We ran r2SCAN+rVV10 on C10H8Br2CdN2 (Pban) and found that its ∂Eg/∂p is -158 meV/GPa, its calculated slope of Eg versus the natural logarithm of volume is 2.76 eV, its calculated V(∂Eg^dir/∂V) is 1.01 eV and its bulk modulus is 17.4 GPa. When D03 Fe₃Ge is calculated with r²SCAN, the unscreened intraband plasma energy is 6.18 eV, the lowest-energy plasmon is 21.42 eV, the localized surface plasmon resonance quality factor −ε1/ε2 at 633 nm is 0.23, the total solar absorptance of an opaque surface is 39 %, the visible light transmission (VLT) through a 10 nm film is 21 % and the average interband contribution to Im(ε) in the 800–2500 nm range is 9.8. When TaPdBa₄O₈ (Cmmm) is calculated with r²SCAN, the electron occupation of the 5p subshell per barium atom is 5.9, the Ba 5p-band center vs. VBM (occupied states) is -11.78 eV, the electron occupation of the 4d subshell per palladium atom is 8.2, the Pd 4d-band center vs. VBM (occupied states) is -3.28 eV, the electron occupation of the 5d subshell per tantalum atom is 2.4 and the Ta 5d-band center vs. VBM (occupied states) is -4.46 eV. When Cr2RhPt (I-4m2) is calculated with r²SCAN, the interband part of Im ε(ω) at a photon energy of 0.5 eV is 108, the interband part of Im ε(ω) at a photon energy of 0.75 eV is 78, the interband part of Im ε(ω) at a photon energy of 1 eV is 59, the interband part of Im ε(ω) at a photon energy of 1.25 eV is 41, the interband part of Im ε(ω) at a photon energy of 1.5 eV is 37 and the interband part of Im ε(ω) at a photon energy of 2 eV is 33. We ran r²SCAN on GaAuCa (P-6m2) and found that its Drude plasma frequency is 5.76 eV, its square root of the mean-square Fermi velocity is 8.15 ×10⁵ m/s, its bulk resistivity × electron mean free path is 12.7 ×10⁻¹⁶ Ω m², its ħω_p,min is 5.74 eV, its maximum plasma frequency is 5.79 eV and its product of resistivity and electron mean free path along the most favourable axis is 12.6 ×10⁻¹⁶ Ω m². We ran r2SCAN+rVV10 on Sr₆Te₃SeS₂ (C2/m) and found that its principal EFG component Vzz at the Se site is -3.17 ×10²¹ V/m², its (Vxx − Vyy)/Vzz at the Se site is 0.02, its principal EFG component Vzz at the S site is -1.13 ×10²¹ V/m², its (Vxx − Vyy)/Vzz at the S site is 0.02, its magnitude of the S quadrupole coupling constant is 1.90 MHz and its highest-frequency S NQR line is 0.948 MHz. When Zn₂Au₄Sr₂Ba₃ (P-3m1) is calculated with r2SCAN+rVV10, the intensity reflection coefficient at 450 nm is 52 %, the intensity reflection coefficient at 550 nm is 65 %, the intensity reflection coefficient at 633 nm is 71 % and the intensity reflection coefficient at 650 nm is 72 %. When C₁₄H₁₄B₂N₂O₁₂Pt (P-1) is calculated with r2SCAN+rVV10, the energy above the convex hull is 230 meV per atom, the atomization energy per atom is 5.19 eV/atom, the ρ_calc is 2.42 g/cm³ and the E_form (SOC) is -0.679 eV/atom. We ran r²SCAN on CrV (Pm-3m) and found that its slope of ln(magnetic moment) vs. ln(volume) is 4.12 and its bulk modulus is 135 GPa. When SnLaCa (P4/nmm) is calculated with r²SCAN, the La spin moment magnitude (with SOC) is 0.26 Bohr magnetons and the total spin moment M_spin with spin–orbit coupling (SOC) is 1.02 μB per formula unit. When FeZnMg₁₄O₁₆ (P4/mmm) is calculated with r2SCAN+U, the density of states effective mass for electrons is 0.41 m0, the CB effective density of states at 300 K is 6.6e+18 per cm³, the energy of the next same-spin conduction band above the lowest conduction band is 0.13 eV, the hole DOS mass mdh is 22 m0, the effective density of states in the valence band at 300 K is 2.5e+21 per cm³ and the valence-band separation Ev1 − Ev2 within the VBM spin channel is 0.88 eV. We ran r2SCAN+rVV10 on PdNb₂Te₆ (C2/m) and found that its DOS at the Fermi level (SOC included) is 0.26 per eV per atom. When Cs4PoSe (P4/mmm) is calculated with r2SCAN+rVV10, the principal EFG component Vzz at the Se site is -0.93 ×10²¹ V/m² and the (Vxx − Vyy)/Vzz at the Se site is 0.00. We ran r²SCAN on In₇Cu₅Y (Imm2) and found that its lightness in the CIE L*a*b* color space is 87, its color coordinate a* is 0.00, its CIELAB b* is 0.00 and its C* (CIELAB color) is 1. We ran r2SCAN+SOC on vacancy-ordered double perovskite Tl2ZrCl6 (Fm-3m) and found that its electronic band gap at the r2SCAN+SOC level is 3.80 eV. We ran r2SCAN+rVV10 on PdRb₂Se₁₆ (P-4b2) and found that its electron occupation of the 4p subshell per rubidium atom is 6.0, its Rb 4p-band center vs. VBM (occupied states) is -11.35 eV, its electron occupation of the 4d subshell per palladium atom is 9.1, its Pd 4d-band center vs. VBM (occupied states) is -2.61 eV, its electron occupation of the 4p subshell per selenium atom is 4.2 and its Se 4p-band center vs. VBM (occupied states) is -3.23 eV. We ran r²SCAN on KSb₄F₁₃ (I-4) and found that its first-neighbor distance r(Sb–F) is 1.95 Å and its first-neighbor distance r(K–F) is 2.67 Å. We ran r²SCAN on AlMn₂Ti₃ (P4/mmm) (remark: metallic, and in good metals electrons carry most of the heat) and found that its ratio of bulk modulus to shear modulus is 2.03, its compressional wave velocity is 6.93 km s⁻¹, its transverse acoustic velocity is 3.78 km s⁻¹, its vm is 4.22 km s⁻¹, its θD is 520 K and its minimal lattice thermal conductivity (k_min) is 1.4 W/(m·K). When Ga₅Y₄Ge₂ (P2/m) is calculated with r²SCAN, the ΔEf is -0.7 eV/atom. We ran r2SCAN+rVV10 on C₈H₁₆BrCoN₄O₅ (P2₁/m) and found that its calculated E_gap is 1.8 eV. We ran r²SCAN on Hf3ZnO (Cmcm) and found that its average Bader volume per Hf atom is 16.7 Å³, its average Bader volume per Zn atom is 20.7 Å³ and its average Bader volume per O atom is 10.2 Å³. We ran r²SCAN on MoIn₂Ra₃O₉ (P-3m1) and found that its average net Bader charge per Ra atom is 1.63 e, its average net Bader charge per In atom is 1.95 e, its average net Bader charge per Mo atom is 2.83 e and its average net Bader charge per O atom is -1.29 e. We ran HSE06 on Y₂OSe₂ (Pnma) and found that its calculated E_gap is 2.7 eV. We ran r2SCAN shifted to the HSE06 gap on CuBaNaF₆ (P312) and found that its static index of refraction (electronic only) is 1.51, its ε∞ is 2.28, its optical constant n at 589 nm is 1.53, its double refraction at long wavelengths is 0.007, its optical birefringence at 589 nm is 0.008 and its V-number is 28.